Simulation summary

gas-phase ion-pair formation e⁻ + SiCl2(OSiMe3) → SiCl2⁻ + OSiMe3⁺ (rearranged) + e⁻ / PBE0-D3(BJ)//ωB97X-D3(BJ) (remark: not checked against measurements) / thermochemical reaction threshold ΔE(0 K) 8.64 eV
TiBr4 adsorbed on bare NiSi(010), in the setting Pnma, whose b is the shortest axis, coverage 0.89 per nm², intact / vdW-DF2 (remark: not checked against measurements; the thin slab distorts; the surface is metastable, as it has a lower form; at best metastable, as a reacted form is lower in r2SCAN+rVV10) / adsorption energy, negative when adsorption is favourable -0.79 eV
substitutional Pd on the Pt site in freestanding 1T-PtSe2 monolayer / r2SCAN+rVV10 / ground-state charge for electron chemical potential at midgap 0.00 e
GaAs, chlorine incorporated on the arsenic sublattice (ClAs), q = +1, S = 1/2, approximately C_3v symmetry / r2SCAN on HSE06 geometries (remark: this charge is never the stable one) / sum of As atomic spin populations 0.30 electrons / sum of Cl atomic spin populations 0.07 electrons / sum of Ga atomic spin populations 0.62 electrons
AlN (wurtzite), Cr content 16.7% of cation sites, zero stress, single Al40Cr8N48 SQS, homogeneous polarization switching via the nonpolar h-BN-like phase / HSE06 on r2SCAN+rVV10 geometries (remark: not checked against measurements; an electronic state is unsure) / barrier height for polarization switching 101.6 meV per formula unit
gaseous Sb(SiMe3)2, name: bis(trimethylsilyl)antimony / ωB97M-V//ωB97X-D3(BJ) / Sb 5p character of the orbital vacated on vertical ionization 90 % / root-mean-square (RMS) radius of the orbital from which the electron is removed in vertical ionization 1.9 angstrom
the aqueous reaction H2O2 + Ge(OH)(GeH3)2(SiH3) → H2O + Ge(OH)(GeH3)(SiH3)(OGeH3), undissociated molecules at 1 mol/L in pure water, no explicit solvent / ωB97M-V/C-PCM//B3LYP-D4 (remark: checked against only a few measurements) / reaction free energy at 25 °C -357.2 kJ/mol
splitting of a C6 chain into 2 CCC units (all species adsorbed) on the silicon-terminated (111) face of CoSi2, chain-C6: a chain of bare carbon atoms / optB88-vdW//rev-vdW-DF2 (remark: not checked against measurements; the surface itself rearranges) / reaction energy at infinite separation of the adsorbed species 1.23 eV
the product complex of the gas-phase reaction Si(CH3)3(OCH3) + Si(OH)3(Si(OH)3) → Si(CH3)3(Si(OH)3) + Si(OH)3(OCH3), singlet; second reactant: a molecular model of an oxygen vacancy, which is an Si-Si bond; surface modeled: silica / ωB97X-D3(BJ) / r(Si–O) for the bond made in the reaction 1.65 angstrom / silicon-oxygen bond order from Mayer analysis for the bond that the reaction forms 1.05
gaseous Ti(CH3CH(CH3)O)F3 / ωB97X-D3(BJ) / molecular dipole moment 3.76 D
beta-Ga2O3, vacancy-germanium pair (VGa–GeGa), charge -1, spin 1/2, on the Ga site with 4 O at a mean 1.84 Å and the Ga site with 4 O at a mean 1.84 Å, about Cs symmetry, nucleus: O with 3 Ga at 2.01 to 2.07 Å, with the most spin / r2SCAN on HSE06 geometries (remark: this charge is never the stable one) / ¹⁷O NQCC -12.4 MHz / net unpaired spin inside the atomic Voronoi polyhedron 0.785 electrons
amorphous SiO2 with 4.1 OH per nm², WF6 adsorbed on a full inhibitor layer of acetic acid (bound by AcOH + OH* → C2H3O2* + H2O; 3.4 per nm²), less one molecule per cell,, 1.45 nm² cell / optB88-vdW//r2SCAN+rVV10 (remark: not checked against measurements; one patch of a glass that a learned potential made; the slab has a lower form) / molecular adsorption energy (negative if bound) -0.52 eV
clean (0001) surface of ruthenium, surface Ru atom (bonded to 9 Ru, and to I of the adsorbate; level with the adsorbate-free surface's top heavy atom; one of 3 alike) beside reacted HI (split into I (on Ru) and H (on Ru)), coverage 0.99 × 10¹⁴ cm⁻² / r2SCAN+rVV10 (remark: other products may be lower) / smallest bond length d(Ru–Ru) 2.58 angstrom / max. Ru-Ru bond distance 2.73 angstrom / surface–adsorbate Ru–I bond length 2.71 angstrom
non-crystalline Ta2O5 with 4.7 surface OH groups per square nanometer, reaction O-H* + HfI4 → O-HfI3* + HI, 10 Pa gas pressure, 1.27 nm² cell / transition-state theory on HSE06-D3(BJ)//r2SCAN+rVV10 (remark: not checked against measurements; one patch of a glass that a learned potential made; the slab has a lower form) / −kB d ln k_des/d(1/T) of the gaseous product at 250 °C 0.59 eV / log10(k_des/s⁻¹) of the gaseous product at 250 °C 9.4
the reaction AlFI2* → AlFI* + I* on Al/Co-terminated CoAl(110) / RPBE//rev-vdW-DF2 / transition-state level on the energy profile, with the gas-phase reactant as zero -2.04 eV
P4mm BaTiO3(001) slab between two RuO2-terminated SrRuO3(001) electrodes held at the same potential, 17 cation planes thick, ending in BaO, cubic perovskite SrRuO3 strained to fit the film, abrupt single-domain model, with Sr in place of all the outermost cations at its top interface, polarized toward the top interface, planes counted from the interface that the polarization points away from / r2SCAN+rVV10 (remark: not checked against measurements) / mean QTAIM charge of the cations in cation plane 13 1.56 e / mean QTAIM charge of the cations in cation plane 14 2.30 e / mean QTAIM charge of the cations in cation plane 15 1.56 e / mean QTAIM charge of the cations in cation plane 16 2.29 e / mean QTAIM charge of the cations in cation plane 17 1.63 e